Computed values

DFT-PBEsol run on LiTi2Fe2Rh4Ge3 in P-3m1 finished: magnetization M = 0.00 μB/atom
r²SCAN+rVV10 run on Ga2RuOS2 in Cm finished: magnetization M = 0.00 μB/atom
r²SCAN+rVV10 run on LaSnTaO6 in P21/c finished: magnetization M = 0.00 μB/atom
DFT (r2SCAN) run on Mn2Pd in Cmmm finished: magnetization M = 0.00 μB/atom
r²SCAN+rVV10 run on HoOCl in R-3m (remark: 4f moments left out) finished: magnetization M = 0.00 μB/atom
r²SCAN+rVV10 run on MnSc2HfSe6 in P-1 finished: magnetization M = 0.00 μB/atom
r²SCAN+U run on Mg2CoO4 in Cmmm finished: magnetization M = 0.00 μB/atom
r²SCAN+rVV10 run on Ti3AuSb5 in P-421m finished: magnetization M = 0.00 μB/atom
r²SCAN+U run on SrGe2VO6 in Pbcn finished: magnetization M = 0.00 μB/atom
r²SCAN+rVV10 run on ordered InTe0.5Se0.5 in Cm finished: magnetization M = 0.00 μB/atom
DFT (r2SCAN) run on Y2(CN2)3 in R-3c finished: magnetization M = 0.00 μB/atom
DFT (r2SCAN) run on Sc4Ni2In3Si in P2/m (remark: the magnetic order is undecided) finished: magnetization M = 0.02 μB/atom
r²SCAN+rVV10 run on Zn3NiTe5 in Pm finished: magnetization M = 0.00 μB/atom
DFT (r2SCAN) run on tetragonal Zr2Fe finished: magnetization M = 0.52 μB/atom
r²SCAN+U run on NiHf2O5 in Cmcm finished: magnetization M = 0.00 μB/atom
r²SCAN+rVV10 run on LaAg3Sb2 in P-3m1 finished: magnetization M = 0.00 μB/atom
DFT (r2SCAN) run on In2Ta2O5 in Imm2 finished: magnetization M = 0.00 μB/atom
hybrid DFT (HSE06) run on W11O4N16 in Cm finished: magnetization M = 0.00 μB/atom
r²SCAN+U run on SrTiAsF in P4/nmm (remark: the magnetic order is undecided) finished: magnetization M = 0.50 μB/atom
r²SCAN+U+rVV10 run on NiRuCl6 in R-3 (remark: the magnetic order is undecided) finished: magnetization M = 0.00 μB/atom
DFT (r2SCAN) run on Hf8N5 in P-4m2 finished: magnetization M = 0.00 μB/atom
r²SCAN+rVV10 run on TiSn3Sb5 in Cmmm finished: magnetization M = 0.00 μB/atom
DFT (r2SCAN) run on Y2TiN2 in Cm (remark: the magnetic order is undecided) finished: magnetization M = 0.04 μB/atom
DFT (r2SCAN) run on TiGa3Si2 in Pmmn finished: magnetization M = 0.00 μB/atom
r²SCANh run on Li7Mn20O40 in Cm (remark: the magnetic order is undecided) finished: magnetization M = 0.16 μB/atom
DFT (r2SCAN) run on Ti5Ge4 in Pnma finished: magnetization M = 0.00 μB/atom
DFT (r2SCAN) run on Pt2TiGe in Pmm2 (remark: the magnetic order is undecided) finished: magnetization M = 0.00 μB/atom
r²SCAN+rVV10 run on Mn3InGaAs4 in Pm (remark: the magnetic order is undecided) finished: magnetization M = 1.13 μB/atom
r²SCAN+rVV10 run on Ti2OsTe4 in Cm (remark: the magnetic order is undecided) finished: magnetization M = 0.00 μB/atom
r²SCAN+rVV10 run on ZnMn2SiS5 in P21/c finished: magnetization M = 0.00 μB/atom
r²SCAN+rVV10 run on Mg4BAsSe4 in P63mc finished: magnetization M = 0.00 μB/atom
r²SCAN+rVV10 run on ScInSb2 in Pc finished: magnetization M = 0.00 μB/atom